Relaxed structures from a DFT study of C on N's site next to Si on N's site in Si3N4 (P63/m)

They can include metastable forms and reference structures, such as a clean host or a free molecule. Learned potentials proposed many of the starting structures, and made any amorphous part.

A periodic cell (CN94Si73), relaxed in HSE06:
168
Lattice="0 -13.1593 0 11.3963 -6.5797 0 -3.7988 6.5797 11.6104" pbc="T T T"
N -0.001 -8.772 0.639
N 8.614 -15.322 0.71
Si 5.386 -14.687 0.718
Si 10.024 -14.324 0.685
N 5.153 -12.975 0.706
N 1.364 -11.197 0.71
N 8.989 -11.191 0.734
Si -0.205 -10.474 0.685
N 4.806 -8.768 0.734
Si 1.575 -8.098 0.685
N 1.417 -6.378 0.71
N 8.996 -6.357 0.734
N 5.179 -4.554 0.706
Si 3.581 -3.9 0.718
N 1.063 -2.208 0.706
N 3.798 -2.193 0.733
Si 2.429 -1.151 0.718
Si 7.393 -10.509 0.766
Si 9.203 -8.081 0.767
Si 6.195 -7.727 0.767
N 7.597 -8.772 0.886
N 10.383 -17.5 2.137
N 10.043 -13.401 2.137
N 2.366 -8.576 2.137
Si 7.814 -15.801 2.169
N 6.231 -15.107 2.172
N 2.37 -13.368 2.172
Si 5.117 -12.052 2.165
Si 2.18 -11.65 2.169
Si 9.854 -11.691 2.154
N 6.583 -11.138 2.165
N 3.77 -10.979 2.168
Si 3.941 -9.267 2.154
N 10.152 -8.468 2.165
N 6.055 -6.712 2.165
Si 1.401 -5.446 2.169
Si 8.997 -5.359 2.154
Si 5.996 -4.985 2.166
N 0.025 -4.404 2.168
N 2.794 -4.422 2.172
N 7.6 -4.355 2.168
Si 0.281 -2.7 2.166
N 8.61 -15.298 3.623
Si 5.382 -14.698 3.626
Si 10.032 -14.314 3.615
N 5.103 -12.996 3.614
N 9.023 -11.394 3.617
N 1.345 -11.212 3.623
Si -0.218 -10.473 3.615
N -0.001 -8.772 3.604
N 4.614 -8.696 3.617
Si 1.58 -8.11 3.615
N 1.439 -6.387 3.623
N 9.155 -6.227 3.617
N 5.186 -4.501 3.614
Si 3.573 -3.892 3.626
N 1.105 -2.24 3.614
N 3.798 -2.193 3.634
Si 2.439 -1.148 3.626
Si 7.391 -10.861 3.657
Si 9.509 -7.907 3.658
Si 5.891 -7.55 3.658
Si 7.597 -8.773 4.228
Si 5.089 -12.102 5.099
Si 2.174 -11.655 5.081
N 6.597 -11.322 5.118
N 3.768 -10.99 5.078
Si 3.932 -9.275 5.086
N 2.358 -8.583 5.091
N -1.344 -6.824 5.091
N 5.889 -6.631 5.118
Si 1.409 -5.448 5.081
Si 8.994 -5.347 5.086
Si -1.531 -5.116 5.086
Si 5.968 -4.935 5.099
N 0.036 -4.4 5.078
N 2.802 -4.422 5.088
N 7.591 -4.348 5.078
Si 0.338 -2.701 5.099
Si 7.812 -2.634 5.081
N 6.227 -1.941 5.088
N -1.091 -1.784 5.118
N 2.366 -0.215 5.088
N -1.016 2.249 5.091
C 7.597 -8.772 6.149
N 8.609 -15.313 6.54
N 1.359 -11.205 6.54
N 9.007 -11.231 6.515
Si 7.39 -10.588 6.479
Si -0.208 -10.474 6.548
N 4.762 -8.764 6.515
Si 1.576 -8.101 6.548
Si 9.273 -8.044 6.479
Si -1.37 -7.742 6.548
Si 6.128 -7.685 6.479
N 1.426 -6.379 6.539
N 9.022 -6.322 6.515
N 3.798 -2.193 6.543
N 5.09 -13.004 6.571
N -0.001 -8.772 6.574
N 5.186 -4.485 6.571
Si 3.57 -3.89 6.554
N 1.119 -2.248 6.571
Si 5.382 -1.542 6.554
Si 2.443 -1.147 6.554
Si 5.156 -12.022 7.986
N 3.789 -10.97 7.989
N 6.583 -11.027 7.957
Si 3.995 -9.259 7.98
N 2.415 -8.556 7.994
N -1.395 -6.789 7.994
N 6.152 -6.767 7.957
Si 1.386 -5.43 7.99
Si -1.577 -5.069 7.98
Si 6.003 -5.034 7.986
N 0.008 -4.391 7.989
N 2.787 -4.415 8.006
N 7.598 -4.376 7.989
Si 0.235 -2.681 7.986
Si 7.807 -2.663 7.99
N 6.228 -1.958 8.006
N -1.34 -1.944 7.956
N 2.38 -0.206 8.006
Si -2.42 1.17 7.98
Si 2.201 1.515 7.99
N -1.021 2.187 7.994
N 7.597 -8.772 9.325
Si 7.384 -10.494 9.395
N 4.819 -8.758 9.421
Si 1.587 -8.098 9.441
Si -1.379 -7.735 9.441
Si 6.213 -7.728 9.395
N 1.413 -6.374 9.439
N -2.423 -4.605 9.42
N 5.173 -4.599 9.445
N 1.027 -2.18 9.445
Si -2.202 -1.516 9.395
N -2.398 0.206 9.42
N 5.194 0.2 9.445
N 1.37 1.964 9.439
Si -0.21 2.674 9.441
N -2.784 4.412 9.439
N -0.001 -8.773 9.455
Si 3.587 -3.908 9.457
N 3.798 -2.193 9.477
Si 5.389 -1.518 9.457
Si 2.418 -1.152 9.457
Si 5.177 -12.002 10.881
N 3.8 -10.964 10.881
N 6.579 -10.982 10.854
Si 4.011 -9.251 10.874
N 2.431 -8.545 10.883
N -1.413 -6.78 10.883
N 6.193 -6.786 10.854
Si 1.375 -5.426 10.888
Si -1.592 -5.059 10.874
Si 6.01 -5.061 10.881
N -0.002 -4.385 10.881
N 2.785 -4.404 10.914
N 7.597 -4.388 10.881
Si 0.208 -2.674 10.881
Si 7.81 -2.675 10.888
N -1.377 -1.97 10.854
N 6.219 -1.965 10.914
N 2.391 -0.209 10.914
Si -2.421 1.152 10.874
Si 2.21 1.522 10.888
N -1.019 2.167 10.883

A periodic cell (CN94Si73, charge -2), relaxed in HSE06:
168
Lattice="0 -13.1593 0 11.3963 -6.5797 0 -3.7988 6.5797 11.6104" pbc="T T T"
N 8.68 -15.587 0.645
Si 9.963 -14.358 0.644
N 9.027 -10.891 0.636
Si 5.431 -14.689 0.729
Si 2.458 -14.287 0.728
N 5.246 -12.958 0.731
N 1.371 -11.203 0.731
Si -0.222 -10.492 0.725
Si 7.381 -10.417 0.711
N -0.001 -8.782 0.686
N 4.801 -8.755 0.724
N 7.562 -8.708 0.732
Si 1.575 -8.09 0.732
Si 9.175 -8.095 0.718
Si 6.174 -7.706 0.729
N 1.404 -6.363 0.701
N 8.987 -6.374 0.714
N 5.165 -4.598 0.709
Si 3.586 -3.885 0.721
N 3.827 -2.174 0.713
N 1.032 -2.1 0.715
N 0.057 -4.255 2.136
N 10.391 -17.621 2.171
Si 7.867 -15.864 2.182
N 6.245 -15.185 2.176
N 2.429 -13.358 2.184
Si 8.909 -13.258 2.191
Si 5.223 -12.005 2.18
Si 2.22 -11.638 2.18
Si 9.831 -11.336 2.176
N 3.822 -10.987 2.176
N 6.596 -10.937 2.179
Si 3.989 -9.269 2.168
N 2.398 -8.623 2.156
N 10.027 -8.499 2.179
N 6.119 -6.762 2.171
Si 1.363 -5.411 2.179
Si 8.964 -5.439 2.173
Si 5.987 -5.04 2.174
N 2.779 -4.359 2.156
N 7.582 -4.419 2.175
Si 0.246 -2.571 2.178
Si 5.423 -14.7 3.623
N 5.246 -12.968 3.622
N 1.371 -11.228 3.631
Si -0.228 -10.532 3.636
Si 7.388 -10.419 3.646
N 4.792 -8.76 3.618
N 7.559 -8.709 3.62
Si 1.566 -8.117 3.626
Si 9.173 -8.095 3.639
Si 6.166 -7.71 3.612
C 1.33 -6.392 3.619
N 8.983 -6.374 3.631
N 5.154 -4.604 3.632
Si 3.564 -3.905 3.629
N 3.819 -2.186 3.635
N 1.025 -2.107 3.649
Si 2.454 -1.136 3.642
N 8.684 -15.576 3.707
Si 10.016 -14.36 3.711
N 9.039 -10.883 3.72
N -0.004 -8.848 3.671
Si 5.195 -12.015 5.069
Si 2.214 -11.639 5.081
N 3.811 -10.984 5.066
N 6.586 -10.982 5.078
Si 3.993 -9.266 5.071
N 2.407 -8.613 5.097
N 6.133 -6.791 5.07
Si 8.959 -5.45 5.09
Si 1.364 -5.43 5.077
Si 5.969 -5.073 5.085
Si -1.58 -5.036 5.089
N 2.762 -4.359 5.096
N 7.561 -4.446 5.142
N -0.002 -4.347 5.136
Si 7.811 -2.746 5.114
Si 0.211 -2.649 5.089
N 6.244 -1.986 5.087
N -1.357 -1.907 5.091
N 2.425 -0.198 5.098
N -1.015 2.11 5.099
N -1.461 -6.775 5.169
N 5.228 -12.959 6.522
N 1.366 -11.199 6.531
Si -0.22 -10.491 6.529
Si 7.393 -10.49 6.532
N 4.815 -8.774 6.514
N 7.593 -8.774 6.516
Si 1.58 -8.096 6.522
Si 9.185 -8.099 6.537
Si 6.205 -7.745 6.505
N 8.981 -6.386 6.549
N 5.149 -4.607 6.534
Si 3.573 -3.892 6.535
N 1.022 -2.151 6.544
Si 5.405 -1.524 6.53
Si 2.43 -1.147 6.542
N 8.617 -15.373 6.564
N 8.973 -11.178 6.558
N -0.015 -8.775 6.55
Si -1.4 -7.734 6.572
N 1.422 -6.372 6.562
N 3.809 -2.18 6.551
N 6.167 -6.791 7.941
Si 5.177 -12.009 7.97
N 3.792 -10.977 7.953
N 6.578 -10.991 7.979
Si 4 -9.263 7.958
N 2.421 -8.556 7.979
N -1.419 -6.782 8.019
Si 1.385 -5.427 7.993
Si -1.59 -5.059 7.995
Si 5.993 -5.066 7.974
N 0.002 -4.389 8.005
N 2.771 -4.385 7.993
N 7.585 -4.396 8.003
Si 0.211 -2.676 7.983
Si 7.81 -2.686 8.006
N -1.375 -1.973 7.986
N 6.23 -1.972 7.987
N 2.394 -0.203 7.993
Si -2.431 1.15 7.986
Si 2.201 1.518 7.978
N -1.029 2.172 7.982
Si 7.383 -10.49 9.432
N 0.006 -8.767 9.438
N 4.817 -8.79 9.4
N 7.587 -8.773 9.411
Si 1.602 -8.099 9.434
Si 6.198 -7.736 9.388
N 1.426 -6.374 9.449
N -2.424 -4.601 9.444
N 5.169 -4.601 9.416
Si 3.591 -3.901 9.436
N 1.015 -2.176 9.434
N 3.8 -2.186 9.447
Si -2.217 -1.52 9.435
Si 5.393 -1.516 9.431
Si 2.413 -1.157 9.438
N -2.389 0.204 9.431
N 5.202 0.2 9.414
N 1.355 1.969 9.419
Si -0.222 2.681 9.427
N -2.772 4.408 9.448
Si -1.372 -7.729 9.453
N 3.77 -11.026 10.813
Si 4.008 -9.328 10.845
N 6.155 -6.776 10.799
Si 5.174 -12.022 10.872
N 6.588 -11.021 10.872
N 2.448 -8.561 10.876
N -1.375 -6.767 10.888
Si 1.389 -5.424 10.896
Si -1.588 -5.05 10.893
Si 6.006 -5.038 10.882
N 0.005 -4.385 10.894
N 2.778 -4.39 10.888
N 7.606 -4.372 10.874
Si 0.2 -2.669 10.884
Si 7.813 -2.656 10.898
N -1.379 -1.966 10.88
N 6.242 -1.922 10.878
N 2.339 -0.209 10.879
Si -2.42 1.159 10.88
Si 2.18 1.507 10.869
N -1.023 2.192 10.878

A periodic cell (CN94Si73), relaxed in DD-r2SCAN (24.8% exact exchange):
168
Lattice="0 -13.1054 0 11.3496 -6.5527 0 -3.7832 6.5527 11.5686" pbc="T T T"
N 0 -8.737 0.639
N 8.577 -15.26 0.708
Si 5.363 -14.624 0.716
Si 9.982 -14.268 0.684
N 5.132 -12.92 0.704
N 1.361 -11.153 0.708
N 8.955 -11.147 0.732
Si -0.201 -10.432 0.684
N 4.785 -8.734 0.732
Si 1.569 -8.063 0.684
N 1.412 -6.35 0.708
N 8.959 -6.329 0.732
N 5.161 -4.537 0.704
Si 3.57 -3.885 0.716
N 1.056 -2.201 0.704
N 3.783 -2.184 0.731
Si 2.417 -1.149 0.716
Si 7.366 -10.467 0.764
Si 9.165 -8.045 0.764
Si 6.168 -7.698 0.764
N 7.566 -8.737 0.881
N 10.342 -17.427 2.13
N 10.002 -13.348 2.13
Si 9.815 -11.646 2.147
Si 3.923 -9.23 2.147
N 2.355 -8.54 2.13
Si 8.961 -5.335 2.147
Si 7.779 -15.735 2.162
N 6.203 -15.043 2.165
N 2.36 -13.317 2.165
Si 5.098 -12.001 2.158
Si 2.171 -11.606 2.162
N 6.559 -11.092 2.157
N 3.755 -10.934 2.161
N 10.11 -8.432 2.157
N 6.031 -6.686 2.157
Si 1.399 -5.422 2.161
Si 5.974 -4.967 2.158
N 0.026 -4.386 2.161
N 2.786 -4.403 2.165
N 7.569 -4.337 2.161
Si 0.278 -2.69 2.158
N 8.574 -15.236 3.611
Si 5.359 -14.634 3.614
Si 9.99 -14.257 3.603
N 5.082 -12.94 3.601
N 8.989 -11.348 3.604
N 1.342 -11.167 3.611
Si 7.364 -10.819 3.644
Si -0.214 -10.43 3.602
N 0 -8.737 3.592
N 4.594 -8.663 3.604
Si 1.573 -8.075 3.602
Si 9.471 -7.871 3.644
Si 5.865 -7.52 3.644
N 1.434 -6.359 3.611
N 9.117 -6.199 3.604
N 5.169 -4.484 3.601
Si 3.563 -3.877 3.614
N 1.099 -2.234 3.602
N 3.783 -2.184 3.621
Si 2.427 -1.147 3.614
Si 7.566 -8.737 4.212
Si 5.07 -12.05 5.081
Si 2.166 -11.611 5.063
N 6.573 -11.276 5.1
N 3.753 -10.946 5.06
Si 3.913 -9.238 5.068
N 2.347 -8.548 5.073
N -1.337 -6.798 5.073
N 5.864 -6.607 5.1
Si 1.406 -5.424 5.063
Si 8.959 -5.322 5.068
Si -1.523 -5.097 5.068
Si 5.945 -4.919 5.081
N 0.037 -4.382 5.06
N 2.794 -4.403 5.07
N 7.56 -4.33 5.06
Si 0.334 -2.689 5.081
Si 7.778 -2.622 5.063
N 6.199 -1.931 5.07
N -1.088 -1.774 5.1
N 2.356 -0.218 5.07
N -1.01 2.241 5.073
C 7.566 -8.737 6.128
N 8.573 -15.251 6.516
N 5.07 -12.947 6.548
N 1.356 -11.161 6.516
N 8.973 -11.187 6.493
Si 7.363 -10.546 6.457
Si -0.204 -10.431 6.525
N 4.741 -8.73 6.493
Si 1.57 -8.066 6.525
Si 9.235 -8.008 6.457
Si -1.366 -7.713 6.525
Si 6.101 -7.656 6.457
N 1.421 -6.351 6.516
N 8.985 -6.293 6.493
N 5.168 -4.469 6.548
Si 3.56 -3.875 6.531
N 1.111 -2.24 6.548
N 3.783 -2.184 6.52
Si 5.359 -1.532 6.531
Si 2.43 -1.145 6.531
N 0 -8.737 6.551
N 6.558 -10.981 7.929
N 6.127 -6.742 7.929
N -1.336 -1.935 7.929
Si 5.137 -11.971 7.958
N 3.774 -10.926 7.961
Si 3.976 -9.221 7.952
N 2.403 -8.52 7.965
N -1.389 -6.764 7.965
Si 1.383 -5.406 7.961
Si -1.568 -5.051 7.952
Si 5.98 -5.016 7.958
N 0.009 -4.374 7.961
N 2.778 -4.396 7.977
N 7.567 -4.358 7.961
Si 0.232 -2.671 7.958
Si 7.773 -2.651 7.962
N 6.201 -1.949 7.977
N 2.371 -0.208 7.977
Si -2.408 1.168 7.952
Si 2.193 1.505 7.961
N -1.014 2.179 7.965
N 7.566 -8.737 9.295
Si 7.358 -10.452 9.362
N 0 -8.737 9.421
N 4.798 -8.724 9.387
Si 1.58 -8.062 9.408
Si -1.374 -7.705 9.408
Si 6.186 -7.698 9.362
N 1.408 -6.346 9.405
N -2.41 -4.588 9.387
N 5.154 -4.581 9.411
Si 3.576 -3.893 9.423
N 1.022 -2.173 9.411
N 3.783 -2.184 9.443
Si -2.194 -1.508 9.362
Si 5.367 -1.509 9.423
Si 2.407 -1.15 9.423
N -2.388 0.207 9.387
N 5.173 0.202 9.411
N 1.367 1.954 9.405
Si -0.206 2.663 9.408
N -2.774 4.393 9.405
Si 5.158 -11.951 10.842
N 3.785 -10.919 10.842
N 6.554 -10.936 10.815
Si 3.992 -9.212 10.835
N 2.419 -8.509 10.844
N -1.407 -6.755 10.844
N 6.168 -6.76 10.815
Si 1.371 -5.402 10.849
Si -1.584 -5.042 10.835
Si 5.987 -5.044 10.842
N -0.002 -4.368 10.842
N 7.567 -4.37 10.842
Si 0.205 -2.663 10.842
Si 7.776 -2.664 10.849
N -1.373 -1.961 10.815
Si -2.408 1.149 10.835
Si 2.202 1.514 10.849
N -1.013 2.159 10.844
N 2.776 -4.384 10.875
N 6.192 -1.956 10.875
N 2.382 -0.211 10.875

A periodic cell (CN94Si73, charge -2), relaxed in DD-r2SCAN (24.8% exact exchange):
168
Lattice="0 -13.1054 0 11.3496 -6.5527 0 -3.7832 6.5527 11.5686" pbc="T T T"
N 8.641 -15.527 0.643
Si 9.919 -14.305 0.639
N 8.993 -10.847 0.633
Si 5.41 -14.625 0.727
Si 2.448 -14.23 0.725
N 5.227 -12.902 0.729
N 1.37 -11.158 0.728
Si -0.216 -10.45 0.722
Si 7.356 -10.373 0.709
N -0.001 -8.746 0.683
N 4.78 -8.72 0.721
N 7.533 -8.671 0.729
Si 1.568 -8.054 0.729
Si 9.139 -8.057 0.716
Si 6.148 -7.676 0.727
N 1.4 -6.334 0.699
N 8.952 -6.344 0.711
N 5.146 -4.581 0.707
Si 3.575 -3.868 0.718
N 3.813 -2.163 0.71
N 1.028 -2.092 0.712
N 2.386 -8.588 2.148
N 2.771 -4.335 2.148
N 0.058 -4.236 2.129
N 10.351 -17.546 2.163
Si 7.831 -15.804 2.173
N 6.219 -15.123 2.168
N 2.42 -13.305 2.176
Si 8.883 -13.204 2.181
Si 5.206 -11.952 2.172
Si 2.214 -11.593 2.172
Si 9.793 -11.288 2.169
N 3.808 -10.941 2.168
N 6.572 -10.887 2.171
Si 3.971 -9.229 2.16
N 9.986 -8.461 2.171
N 6.095 -6.738 2.163
Si 1.363 -5.385 2.172
Si 8.93 -5.415 2.165
Si 5.963 -5.024 2.166
N 7.55 -4.405 2.167
Si 0.244 -2.559 2.17
Si 5.402 -14.636 3.61
N 5.227 -12.911 3.609
N 1.369 -11.182 3.617
Si -0.223 -10.489 3.622
Si 7.362 -10.375 3.633
N 4.771 -8.725 3.605
N 7.53 -8.672 3.608
Si 1.56 -8.081 3.613
Si 9.137 -8.056 3.625
Si 6.14 -7.68 3.599
C 1.339 -6.361 3.607
N 8.948 -6.344 3.618
N 5.135 -4.586 3.619
Si 3.554 -3.887 3.616
N 3.805 -2.176 3.621
N 1.021 -2.099 3.635
Si 2.444 -1.133 3.629
N 8.644 -15.518 3.693
Si 9.967 -14.31 3.701
N 9.005 -10.839 3.706
N -0.005 -8.81 3.657
Si 5.177 -11.963 5.05
N 3.797 -10.939 5.048
Si 2.207 -11.594 5.063
N 6.562 -10.935 5.059
Si 3.974 -9.228 5.052
N 2.395 -8.579 5.079
N -1.454 -6.75 5.149
N 6.109 -6.765 5.052
Si 1.364 -5.405 5.058
Si 8.925 -5.425 5.073
Si 5.946 -5.055 5.066
Si -1.572 -5.016 5.071
N 7.531 -4.429 5.124
N 0 -4.329 5.117
N 2.754 -4.335 5.079
Si 7.776 -2.735 5.097
Si 0.209 -2.637 5.071
N 6.217 -1.976 5.069
N -1.353 -1.899 5.072
N 2.416 -0.199 5.079
N -1.008 2.105 5.08
N 8.581 -15.311 6.54
N 5.208 -12.903 6.498
N 1.364 -11.155 6.507
N 8.94 -11.132 6.535
Si -0.215 -10.448 6.505
Si 7.367 -10.447 6.509
N -0.014 -8.739 6.527
N 4.794 -8.739 6.491
N 7.563 -8.738 6.493
Si 1.574 -8.06 6.498
Si 9.148 -8.063 6.513
Si -1.395 -7.704 6.548
Si 6.179 -7.715 6.481
N 8.946 -6.356 6.526
N 1.418 -6.343 6.539
N 5.131 -4.589 6.511
Si 3.563 -3.875 6.512
N 3.795 -2.17 6.528
N 1.017 -2.143 6.521
Si 5.383 -1.514 6.506
Si 2.419 -1.143 6.518
Si 5.159 -11.957 7.941
N 3.778 -10.932 7.925
Si 3.982 -9.225 7.929
N 6.143 -6.765 7.913
Si 5.971 -5.047 7.945
Si 2.194 1.509 7.949
N 6.554 -10.944 7.95
N 2.41 -8.52 7.951
N -1.412 -6.756 7.989
Si 1.383 -5.402 7.964
Si -1.581 -5.04 7.966
N 0.003 -4.37 7.976
N 2.763 -4.365 7.964
N 7.555 -4.378 7.974
Si 0.208 -2.663 7.954
Si 7.776 -2.674 7.977
N -1.371 -1.963 7.957
N 6.204 -1.962 7.958
N 2.385 -0.204 7.964
Si -2.418 1.148 7.958
N -1.022 2.165 7.953
Si 7.357 -10.447 9.398
N 4.797 -8.756 9.366
N 0.007 -8.731 9.403
N 7.557 -8.737 9.377
Si 1.595 -8.063 9.4
Si -1.367 -7.699 9.418
Si 6.172 -7.707 9.354
N 1.421 -6.344 9.415
N -2.41 -4.583 9.41
N 5.151 -4.582 9.382
Si 3.58 -3.885 9.402
N 1.009 -2.168 9.4
N 3.786 -2.176 9.413
Si -2.208 -1.511 9.401
Si 5.372 -1.507 9.397
Si 2.403 -1.154 9.404
N -2.378 0.206 9.397
N 5.182 0.202 9.38
N 1.353 1.96 9.385
Si -0.217 2.67 9.393
N -2.762 4.389 9.413
Si 5.155 -11.969 10.832
N 3.755 -10.981 10.774
N 6.564 -10.974 10.833
Si 3.99 -9.289 10.805
N 2.437 -8.524 10.837
N 6.13 -6.75 10.76
N -1.369 -6.742 10.848
Si 5.984 -5.018 10.843
N 2.77 -4.369 10.849
N 7.576 -4.353 10.835
Si 0.198 -2.657 10.845
N -1.375 -1.957 10.841
N 6.216 -1.913 10.839
N 2.331 -0.21 10.84
Si -2.407 1.157 10.841
Si 2.173 1.498 10.83
N -1.015 2.186 10.839
Si 1.387 -5.399 10.857
Si -1.579 -5.032 10.853
N 0.007 -4.367 10.855
Si 7.779 -2.644 10.859

A periodic cell (CN94Si73, charge -2), relaxed in r2SCAN:
168
Lattice="0 -13.173 0 11.4081 -6.5865 0 -3.8027 6.5865 11.6245" pbc="T T T"
N 8.687 -15.607 0.646
Si 9.971 -14.377 0.646
N 9.039 -10.905 0.637
Si 5.437 -14.7 0.73
Si 2.46 -14.304 0.728
N 5.254 -12.969 0.733
N 1.376 -11.217 0.731
Si -0.217 -10.504 0.725
Si 7.394 -10.427 0.712
N 0 -8.791 0.687
N 4.805 -8.764 0.724
N 7.572 -8.716 0.733
Si 1.577 -8.096 0.732
Si 9.186 -8.097 0.719
Si 6.18 -7.716 0.73
N 1.407 -6.367 0.702
N 8.997 -6.377 0.715
N 5.172 -4.605 0.71
Si 3.593 -3.889 0.721
N 3.832 -2.175 0.713
N 1.032 -2.103 0.716
N 0.058 -4.26 2.141
N 10.405 -17.638 2.174
Si 7.872 -15.882 2.184
N 6.251 -15.2 2.178
N 2.432 -13.374 2.187
Si 8.922 -13.275 2.192
Si 5.232 -12.014 2.182
Si 2.225 -11.653 2.183
Si 9.844 -11.355 2.179
N 3.827 -10.997 2.179
N 6.606 -10.944 2.182
Si 3.991 -9.276 2.171
N 2.399 -8.631 2.158
N 10.038 -8.503 2.181
N 6.126 -6.772 2.173
Si 1.37 -5.414 2.183
Si 8.976 -5.441 2.176
Si 5.995 -5.049 2.177
N 2.785 -4.359 2.159
N 7.59 -4.425 2.177
Si 0.244 -2.574 2.181
Si 5.429 -14.711 3.627
N 5.254 -12.978 3.626
N 1.376 -11.24 3.635
Si -0.223 -10.542 3.64
N 4.796 -8.769 3.623
N 7.569 -8.717 3.625
Si 1.568 -8.12 3.631
Si 9.184 -8.096 3.643
Si 6.172 -7.72 3.617
C 1.346 -6.394 3.624
N 8.993 -6.376 3.636
N 5.161 -4.61 3.636
Si 3.572 -3.908 3.633
N 3.824 -2.187 3.639
Si 2.456 -1.139 3.646
N 8.69 -15.598 3.712
Si 10.019 -14.381 3.715
N 9.051 -10.897 3.724
Si 7.401 -10.429 3.651
N -0.003 -8.855 3.674
N 1.025 -2.109 3.653
Si 5.203 -12.024 5.074
Si 2.218 -11.653 5.087
N 3.816 -10.995 5.073
N 6.596 -10.992 5.084
Si 3.995 -9.275 5.077
N 2.408 -8.622 5.104
N 6.14 -6.8 5.076
Si 8.971 -5.452 5.097
Si 1.371 -5.434 5.082
Si 5.977 -5.082 5.091
Si -1.58 -5.042 5.096
N 7.569 -4.451 5.149
N 0 -4.352 5.141
N 2.768 -4.359 5.103
Si 0.21 -2.651 5.095
Si 7.816 -2.749 5.121
N 6.25 -1.986 5.093
N -1.359 -1.908 5.097
N 2.428 -0.2 5.104
N -1.013 2.115 5.104
N -1.462 -6.784 5.173
N 5.235 -12.969 6.53
N 1.371 -11.212 6.539
Si -0.216 -10.503 6.537
Si 7.405 -10.501 6.54
N 4.819 -8.783 6.522
N 7.602 -8.783 6.525
Si 1.582 -8.102 6.53
Si 9.196 -8.104 6.545
Si 6.21 -7.755 6.513
N 5.157 -4.613 6.542
Si 3.581 -3.895 6.543
Si 5.411 -1.522 6.538
Si 2.432 -1.149 6.55
N 8.625 -15.389 6.571
N 8.985 -11.19 6.566
N -0.014 -8.784 6.558
Si -1.402 -7.743 6.579
N 1.426 -6.376 6.57
N 8.992 -6.389 6.557
N 1.022 -2.154 6.552
N 3.815 -2.181 6.559
Si 5.185 -12.019 7.98
N 3.797 -10.988 7.963
N 6.588 -11.002 7.989
Si 4.003 -9.272 7.968
N 2.423 -8.563 7.989
N -1.42 -6.791 8.028
N 6.174 -6.799 7.951
Si 1.39 -5.43 8.003
Si -1.589 -5.066 8.004
Si 6.002 -5.073 7.983
N 0.004 -4.393 8.014
N 2.777 -4.388 8.002
N 7.594 -4.4 8.013
Si 0.209 -2.677 7.993
Si 7.816 -2.687 8.016
N -1.377 -1.973 7.996
N 6.236 -1.972 7.997
N 2.397 -0.204 8.003
Si -2.43 1.154 7.996
Si 2.206 1.517 7.987
N -1.027 2.175 7.992
Si 7.394 -10.501 9.444
N 0.007 -8.776 9.449
N 4.822 -8.8 9.412
N 7.596 -8.782 9.423
Si 1.604 -8.104 9.446
Si 6.204 -7.746 9.4
N 5.177 -4.606 9.427
Si 3.599 -3.905 9.447
N 1.015 -2.178 9.445
Si -2.219 -1.518 9.446
Si 5.399 -1.514 9.443
Si 2.415 -1.16 9.449
N -2.39 0.207 9.442
N 5.209 0.202 9.425
N 1.359 1.97 9.431
Si -0.218 2.684 9.438
Si -1.374 -7.738 9.464
N 1.429 -6.378 9.46
N -2.423 -4.607 9.455
N 3.805 -2.188 9.458
N -2.776 4.413 9.459
N 3.774 -11.037 10.826
N 6.162 -6.785 10.813
Si 5.182 -12.031 10.884
N 6.598 -11.031 10.885
Si 4.011 -9.337 10.858
N 2.451 -8.567 10.89
N -1.376 -6.776 10.901
Si 1.394 -5.427 10.909
Si -1.587 -5.058 10.905
Si 6.015 -5.045 10.895
N 0.007 -4.389 10.907
N 2.785 -4.393 10.901
N 7.615 -4.376 10.887
Si 0.199 -2.67 10.897
Si 7.819 -2.658 10.911
N -1.381 -1.967 10.893
N 6.248 -1.922 10.892
N 2.343 -0.211 10.892
Si -2.42 1.163 10.894
Si 2.184 1.506 10.883
N -1.021 2.196 10.891
